When Y on Hf's site in HfO2 (Pca21) (charge +1, spin 1, about C1 symmetry, nucleus: O with 3 Hf at 2.07 to 2.18 Å, 6.69 Å from the atom with the most spin) is calculated with r2SCAN on HSE06 geometries (remark: a lower, rearranged state exists; the defect's images may have set the spin's place; the electron may be partly the host's own), the quadrupolar coupling constant χ of oxygen-17 is 0.78 MHz and the integrated spin magnetization in the atom's Voronoi volume is 0.057 electrons.

We ran RPBE//r2SCAN+rVV10 on the reaction H(g) → H(surface) on clean Mo(100) surface after uptake of 2.5 H atoms/nm² (0.79 nm² cell) (remark: r2SCAN+rVV10 missed its lab check; r2SCAN+rVV10's magnetism here may be an artefact) and found that its coverage-averaged reaction energy, 0 → this coverage is -2.93 eV.